First-principles data

[r²SCAN+rVV10 with HSE06 band edges] 1L-LaOI/1L-PbFI (remark: this method failed a lab check: barrier for holes): valence band offset E_v(PbFI) − E_v(LaOI) = 0.0527 eV
[r²SCAN+rVV10 with HSE06 band edges] 1L-GaSe/1L-WSi2N4 (remark: this method failed a lab check: barrier for holes): valence band offset E_v(WSi2N4) − E_v(GaSe) = 0.623 eV
[r²SCAN+rVV10 with HSE06 band edges] 1L-BiITe/1L-WSSe (remark: this method failed a lab check: barrier for holes): valence band offset E_v(WSSe) − E_v(BiITe) = 0.553 eV
[r²SCAN+rVV10 with HSE06 band edges] LaOBr on PtS2 (remark: this method failed a lab check: barrier for holes): valence band offset E_v(PtS2) − E_v(LaOBr) = 1.04 eV
[r²SCAN+rVV10 with HSE06 band edges] 1L-GaS/1L-WTeSe (remark: this method failed a lab check: barrier for holes): valence band offset E_v(WTeSe) − E_v(GaS) = 1.43 eV
[r²SCAN+rVV10 with HSE06 band edges] 1L-WS2/1L-ZrS2 (remark: this method failed a lab check: barrier for holes): valence band offset E_v(ZrS2) − E_v(WS2) = -1.12 eV
[r²SCAN+rVV10 with HSE06 band edges] 1L-WTeSe/1L-WSSe (remark: this method failed a lab check: barrier for holes): valence band offset E_v(WSSe) − E_v(WTeSe) = 0.157 eV
[r²SCAN+rVV10 with HSE06 band edges] 1L-GaSe/1L-WS2 (remark: this method failed a lab check: barrier for holes): valence band offset E_v(WS2) − E_v(GaSe) = 0.505 eV
[r²SCAN+rVV10 with HSE06 band edges] 1L-MoxW1−xTe2 (x = 0.75)/1L-In2Se3-oct (remark: unreliable, as it has next to no gap; this method failed a lab check: barrier for holes): valence band offset E_v(In2Se3-oct) − E_v(Mo0.75W0.25Te2) = -1.62 eV
[r²SCAN+rVV10 with HSE06 band edges] 1L-SiH/1L-GeS (remark: this method failed a lab check: barrier for holes): valence band offset E_v(GeS) − E_v(SiH) = 0.0696 eV
[r²SCAN+rVV10 with HSE06 band edges] 1L-WS2/1L-PtSeS (remark: this method failed a lab check: barrier for holes): valence band offset E_v(PtSeS) − E_v(WS2) = -0.827 eV
[r²SCAN+rVV10 with HSE06 band edges] 1L-MoTe2/1L-HgI2 (remark: this method failed a lab check: barrier for holes): valence band offset E_v(HgI2) − E_v(MoTe2) = -1.33 eV
[r²SCAN+rVV10 with HSE06 band edges] 1L-Bi2Te2S/1L-GaS (remark: this method failed a lab check: barrier for holes): valence band offset E_v(GaS) − E_v(Bi2Te2S) = -1.17 eV
[r²SCAN+rVV10 with HSE06 band edges] PtTeS on Mo0.25W0.75Te2 (remark: unreliable, as it has next to no gap; this method failed a lab check: barrier for holes): valence band offset E_v(Mo0.25W0.75Te2) − E_v(PtTeS) = 1.14 eV
[r²SCAN+rVV10 with HSE06 band edges] 1L-LaOI/1L-GaTe (remark: this method failed a lab check: barrier for holes): valence band offset E_v(GaTe) − E_v(LaOI) = 1.37 eV
[r²SCAN+rVV10 with HSE06 band edges] 1L-SnO/1L-SnS2 (remark: this method failed a lab check: barrier for holes): valence band offset E_v(SnS2) − E_v(SnO) = -1.21 eV
[r²SCAN+rVV10 with HSE06 band edges] 1L-WSSe/1L-BiOBr (remark: this method failed a lab check: barrier for holes): valence band offset E_v(BiOBr) − E_v(WSSe) = -2.70 eV
[r²SCAN+rVV10 with HSE06 band edges] 1L-WSeTe/1L-PbFI (remark: this method failed a lab check: barrier for holes): valence band offset E_v(PbFI) − E_v(WSeTe) = -2.31 eV
[r²SCAN+rVV10 with HSE06 band edges] 1L-ZrSeS/1L-WSeS (remark: this method failed a lab check: barrier for holes): valence band offset E_v(WSeS) − E_v(ZrSeS) = 0.330 eV
[r²SCAN+rVV10 with HSE06 band edges] 1L-MoTe2/1L-InSe (remark: this method failed a lab check: barrier for holes): valence band offset E_v(InSe) − E_v(MoTe2) = -1.31 eV
[r²SCAN+rVV10 with HSE06 band edges] SiH on InSe (remark: this method failed a lab check: barrier for holes): valence band offset E_v(InSe) − E_v(SiH) = -0.926 eV
[r²SCAN+rVV10 with HSE06 band edges] 1L-WTe2/1L-MoSeS (remark: this method failed a lab check: barrier for holes): valence band offset E_v(MoSeS) − E_v(WTe2) = -1.49 eV
[r²SCAN+rVV10 with HSE06 band edges] WSSe on WSeS (remark: this method failed a lab check: barrier for holes): valence band offset E_v(WSeS) − E_v(WSSe) = -0.659 eV
[r²SCAN+rVV10 with HSE06 band edges] GeI2 on PtO2 (remark: this method failed a lab check: barrier for holes): valence band offset E_v(PtO2) − E_v(GeI2) = -1.83 eV